Simulation summary

H interstitial near the interface between HfO2 and Ga-terminated GaAs(001), 5.4 Å into the GaAs from interface 2, the lower cation-terminated (001) face of GaAs against HfO2, bonded to 1 As + 1 Ga at charge +1, bonded to 1 Ga at charge -1 | HISS (remark: one site in one model; shallow levels aren't counted; its depth differs with its charge) | thermodynamically stable charge state for E_F at the GaAs valence band maximum: 1 e | most stable defect charge when the Fermi energy is at the bottom of the GaAs conduction band: -1 e